1. orthorhombic CaAu$_2$(011) [No. 74]: DFT-r2SCAN surface energy 0.73 J/m2
2. tetragonal thallium indium diselenide(110): r²SCAN+rVV10 surface energy 0.31 J/m2
3. orthorhombic Hf$_2$ZrGaN(011) [No. 63]: DFT-r2SCAN surface energy 2.08 J/m2
4. trigonal calcium bismuthide(02$\bar{2}$1) [No. 164]: r²SCAN+rVV10 surface energy 0.66 J/m2
5. hexagonal Ca$_2$Pd$_6$As$_3$(10$\bar{1}$0) [No. 189]: DFT-r2SCAN surface energy 0.92 J/m2
6. rhombohedral YSc$_3$Ni$_4$(01$\bar{1}$5) [No. 166], spin polarization neglected: DFT-r2SCAN surface energy 1.41 J/m2
7. orthorhombic Sn$_3$GeO$_8$(031) [No. 71]: DFT-r2SCAN (remark: may be polar) surface energy 1.51 J/m2
8. triclinic nickel metavanadate(100) [No. 2]: DFT-r2SCAN surface energy 0.75 J/m2
9. Be2GeSiAs4 [I-4], (116) surface: DFT-r2SCAN surface energy 1.07 J/m2
10. tetragonal Y$_4$Ga$_2$O(112) [No. 139]: DFT-r2SCAN surface energy 1.10 J/m2
11. orthorhombic SrMgGe(001) [No. 62]: DFT-r2SCAN surface energy 0.77 J/m2
12. tetragonal CdZn$_3$Te$_4$(102) [No. 121]: DFT-r2SCAN surface energy 0.30 J/m2
13. stannite Cu2CdSiTe4 [I-42m], (001) surface: DFT-r2SCAN surface energy 0.31 J/m2
14. tetragonal Ca$_2$LaZn(001) [No. 139]: r²SCAN+rVV10 surface energy 0.62 J/m2
15. trigonal SrCd$_2$P$_2$(0001) [No. 164]: DFT-r2SCAN surface energy 0.54 J/m2
16. hexagonal chromium arsenide(20$\bar{2}$3) [No. 194]: DFT-r2SCAN surface energy 1.34 J/m2
17. tetragonal Zn$_2$GeSe$_4$(103) [No. 82]: DFT-r2SCAN (remark: may be polar) surface energy 0.52 J/m2
18. monoclinic Be$_2$Sn$_2$As$_3$P(100) [No. 5]: r²SCAN+rVV10 surface energy 1.08 J/m2
19. cubic Ti$_2$NbZn(100) [No. 225]: r²SCAN+rVV10 surface energy 2.28 J/m2
20. Er3AlC [Pm-3m], (100) surface: DFT-r2SCAN surface energy 1.31 J/m2
21. cubic HfRh$_3$B(210) [No. 221]: DFT-r2SCAN surface energy 2.39 J/m2
22. skutterudite KCo$_4$Sb$_{12}$(110), spin polarization neglected: DFT-PBEsol surface energy 0.88 J/m2
23. cubic Fe$_7$Co(211) [No. 229]: DFT-r2SCAN surface energy 2.66 J/m2
24. LTT Nd$_2$NiO$_4$(111): DFT-r2SCAN surface energy 1.19 J/m2